First-principles data

Within DFT-PBEsol, RbCuTiN2 (P-4m2) (uniaxially strained by +1.5% along [001]) is found to have a volume of 16.5 Å³ per atom.

InGa2Al2P5 (R3m) was studied in DFT-PBE, where its volume equals 22.1 Å³ per atom.

Within DFT-PBE, BiInGa2O6 (P-3m1) is found to have a volume of 13.1 Å³ per atom.

Within WC, Li2TaSe2 (P-4m2) is found to have a volume of 20.2 Å³ per atom.